Calculated properties

Compound	Symmetry	Case	Theory	Remark	Result
tetragonal tungsten bronze Nb5Ba3O15	-	-	r2SCAN+rVV10	-	shear modulus 101 GPa; Young's modulus 254 GPa
Ti5Al2C3	R-3m	(0001) surface	PET-MAD, on structures that it relaxed and DFT didn't	on the Ti side of (0001)	barrier to splitting gaseous H2O by a learned potential, which relaxed the structures 0.00 eV
CsGd2CuS4	Cmcm	-	r2SCAN	-	volume 24.9 Å³/atom
NiAg2F4	Pbam, #55	-	r2SCAN	-	density 6.47 g/cm³; energy above competing phases 0 meV/atom; cohesive energy 3.61 eV/atom
Bi2PbPo2S2	R-3m, #166	-	r2SCAN+rVV10	-	volume 31.0 Å³/atom
V3K3O8(0001) surface	P-3m1, #164	-	r2SCAN+U+rVV10	-	surface energy 0.53 J/m2
TaMn3	Fm-3m	elements: metals	r2SCAN	-	energy of the cheapest swap of two unlike atoms 0.02 eV
FeSc3Si3	C2/m, #12	-	r2SCAN	-	theoretical band gap 0.00 eV
WSnO4(010) surface	Pnna, #52	-	HSE06, as a correction to r2SCAN+rVV10	-	ionisation energy by HSE06 5.40 eV; electron affinity by HSE06 3.47 eV
In2GeSe	I-42d, #122	S-on-Ge substitution	a hydrogen-like model (on r2SCAN's band mass)	a hydrogen-like estimate	defect's donor level by HSE06, below the conduction-band bottom 0.00 eV; defect's deepest level by HSE06, from the nearer band edge 0.01 eV
Sr3AlO4F	I4/mcm	(101) surface	r2SCAN	-	ionization potential 4.98 eV
Ti2Bi	I4/mmm	-	r2SCAN+rVV10	-	formation energy -0.24 eV/atom
AlNiTa4(001) surface	P4/nbm, #125	treated as non-magnetic	r2SCAN	-	work function 4.64 eV
full-Heusler AlMnCo2(100) surface	-	-	r2SCAN	-	surface energy 2.27 J/m2
ScBiO4	P2/c, #13	-	PBEsol	-	magnetic moment 0.00 μB/atom
Sb2TeS2	Pnma, #62	-	r2SCAN+rVV10	-	bulk modulus 19 GPa
Re4PaY	P-3m1, #164	-	r2SCAN	-	density 15.89 g/cm³; energy above competing phases 13 meV/atom; cohesive energy 6.97 eV/atom; states at Fermi level 0.81 per eV per atom
CaNdMnTiO6	Pc	(010) surface	r2SCAN	the crystal distorts in a learned potential; 4f levels left out	semilocal electron affinity 4.62 eV; semilocal ionisation energy 4.74 eV
Mn3Ni	P-4m2	-	r2SCAN	the magnetic order is undecided	largest atomic moment 3.64 μB; magnetisation 0.00 T; size of the spin polarisation at Fermi level 0.00 %; lead of parallel spins over the best other order -218 meV per magnetic atom
Ga2SiSe	Pna2_1, #33	-	r2SCAN	-	magnetic moment 0.00 μB/atom
SnBeNa2S4(101) surface	I-4, #82	-	r2SCAN	-	surface energy 0.41 J/m2
Al2CaSe4	Cccm, #66	-	HSE06	-	magnetic moment 0.00 μB/atom
V6SiC3	P21/m	-	r2SCAN	-	magnetic moment 0.00 μB/atom
CuSr2O2Cl	R-3m, #166	-	r2SCAN	-	depth of the self-trapped hole's level 1.13 eV; hole self-trapping energy 0.51 eV